{"formula": "reaction of adsorbed MoF₆ with adsorbed hydrogen to form adsorbed MoF₅ and adsorbed HF on Mo/Si-terminated tetragonal MoSi₂(110)", "xc": "rev-vdW-DF2", "remark": "the saddle is only one stage's, and another may be higher; a lower path, on which other bonds change too, may exist; DFT didn't follow the whole path; the saddle is mainly another motion than the bond's breaking", "r(Mo···F) of the scissile bond in the transition structure [Å]": 2.46, "d(F–H) at the transition state for the incipient bond [Å]": 0.95, "ν‡ (magnitude of the imaginary frequency, fixed slab) [cm^-1]": 228, "q_ads(TS), net Bader charge [e]": -0.59, "ΔE_ZPE‡ for the forward reaction [eV]": 0.09}
{"formula": "the reaction MoF6* → MoF5* + F* on Mo(110) precovered with 10.7 O per nm²", "case": "1.12 nm² cell", "xc": "rev-vdW-DF2", "remark": "the layer has a lower arrangement that the search missed; the layer rearranges into a higher form than its reference, and a lower one may exist", "r(Mo···F) of the scissile bond in the transition structure [Å]": 2.82, "ν‡ (magnitude of the imaginary frequency, fixed slab) [cm^-1]": 49, "q_ads(TS), net Bader charge [e]": -1.16, "ΔE_ZPE‡ for the forward reaction [eV]": -0.01}